When LiInTe2 (R3m) is calculated with r²SCAN, the formation energy is -0.72 eV atom⁻¹.
When a 2D form of Cd2AsCl is calculated with LDA (remark: doubtful), the E_vac − E_F is 4.60 eV.
We ran RPBE on ordered Hf0.25Zr0.75O2 (Pmm2) (-2.4% uniaxial strain along [010]) and found that its m_h* (harmonic average over directions) is 1.186 m_e.
We ran WC on Ni3N (P6_322) and found that its DOS within ~0.2 eV of E_F is 0.597 states/eV per atom.
When MoSO4 (Cmmm) is calculated with PET-OMat-S (machine-learned potential) (remark: doubtful: it relaxed to a cell whose proportions differ from the given one's by over 8%), the mean atomic volume is 11.0 A^3/atom.
We ran PBEsol on MgLa2S4 (Fd-3m) and found that its static dielectric constant is 15.0.
We ran r²SCAN on Nb3Mo3C4 (P4mm) (+0.8% biaxial strain in the (001) plane) and found that its lattice constant a is 3.158 Å, its unit-cell parameter c is 12.47 Å, its density ρ is 8.204 g/cm^3, its mean nearest-neighbor separation is 2.096 Å, its minimum first-shell distance around Nb is 2.111 Å and its distance from Nb to its farthest first-shell neighbor is 2.234 Å.
We ran PET-OMat-S (machine-learned potential) on Co4B3 (C2/c) (+0.5% uniaxial strain along [001]) and found that its strain-induced change in total energy is 0.175 meV/atom and its axial stress under uniaxial loading (tensile positive) is 1.332 GPa.